DFT results

| formula | space group | case | theory | remark | result | experiment |
|---|---|---|---|---|---|---|
| Au$_{2}$Sn | Pnma, no. 62 | - | r2SCAN | - | energy above the lowest-energy combination of other phases 27 meV/atom; N(E$_{F}$) 0.32 per eV per atom | - |
| orthorhombic calcium metagermanate perovskite | - | - | r2SCAN | - | static dielectric constant 18.1 | static permittivity = 25 (perovskite, approximate, decompressed high-pressure phase, infrared reflectivity) |
| potassium metagermanate | Cmc2$_{1}$, no. 36 | - | r2SCAN | - | m$_{h}$* along the heaviest direction 37.759 m_e; splitting between the top two valence bands at the VBM 0.07 eV | - |
| Li$_{2}$AlO$_{2}$F | P6$_{3}$/mmc, no. 194 | - | r2SCAN | - | net magnetization 0.00 μB/atom | - |
| Ba$_{4}$ZnSn$_{2}$WO$_{12}$ | P4/mmm, no. 123 | carriers: holes | HSE06 | - | m$_{h}$* in the lightest direction (HSE06) 0.46 m_e; density of states effective mass of holes calculated with the HSE06 hybrid functional 1.76 m_e; assured DOS mass m$_{d}$* for holes from HSE06 1.76 m_e; hole Fermi surface complexity factor (HSE06) 4; assured HSE06 complexity factor for holes 4; smallest HSE06 direct gap between the top two valence bands near the band edge 0.54 eV | - |
| Mg3Sn | P63/mmc | - | r2SCAN | - | enthalpy of formation -0.11 eV atom⁻¹ | - |
| Li$_{4}$ZnSeS$_{2}$ | I$\bar{4}$m2, no. 119 | - | r2SCAN | - | net magnetization 0.00 μB/atom | - |
| RuAsP | Pmn21 | - | r2SCAN, of the electrons alone, at long wavelengths | - | index of refraction 4.330; birefringence magnitude 0.545 | - |
| NaAu(SH)2 | C2 | window: 120 400 | r2SCAN | with a line 90% as strong at 255 cm⁻¹ | position of the strongest Raman peak between 120 and 400 cm⁻¹ 344 cm^-1 | - |
| NaMn2SbSe | I4mm | - | r2SCAN+rVV10 | - | enthalpy of formation -0.61 eV atom⁻¹ | - |
| Mg$_{4}$HfAl$_{3}$B$_{4}$ | P$\bar{6}$m2, no. 187 | - | r2SCAN | - | fraction of incident solar radiation absorbed by a flat surface 17 %; plasmonic figure of merit −ε′/ε″ at 532 nm 1.81; optical reflectance for 532 nm light 83 %; light transmittance τ$_{v}$ of a layer of thickness 10 nm under daylight illumination 20 % | - |
| LBO (LiB3O5) | Pna21 | - | r2SCAN | - | net magnetization 0.00 μB/atom | - |
| Nd$_{2}$InGe$_{2}$ | P4/mbm, no. 127 | - | r2SCAN | - | enthalpy of formation -0.85 eV atom⁻¹ | - |
| RbW$_{2}$SbO$_{8}$ | Cc, no. 9 | - | r2SCAN+rVV10 | - | volume per atom 13.9 A^3/atom | - |
| potassium diiodoaurate | I4/mcm, no. 140 | - | r2SCAN+rVV10 | - | mass density 5.37 g cm⁻³; energy above the lowest-energy combination of other phases 55 meV/atom; cohesive energy of the solid 2.73 eV atom⁻¹ | - |
| Zn2B2O5 | Cm | gap: HSE06, wavelength: 589, thickness: 500 | r2SCAN+rVV10 with independent particles and HSE06's gap | - | ion-clamped dielectric constant within the independent-particle approximation (IPA) 2.79 | - |